DFT results

We ran DFT-r2SCAN on rhombohedral Mg3Rh2H12 (No. 146) and found that its reaction energy for H2 evolution is 0.34 eV per molecule and its first-stage gravimetric H2 release capacity is 1.73 %.

We ran DFT-r2SCAN on trigonal Li10Rh2H7 (No. 164) (remark: the crystal is unstable) and found that its reaction energy for H2 evolution is 1.74 eV per molecule.

When orthorhombic Na2LiRhH4 (No. 63) is calculated with DFT-r2SCAN (remark: the crystal is unstable), the reaction energy for H2 evolution is 1.23 eV per molecule.

We ran DFT-r2SCAN on tetragonal Sc7Pd3H8 (No. 123) and found that its reaction energy for H2 evolution is 2.06 eV per molecule and its first-stage gravimetric H2 release capacity is 0.94 %.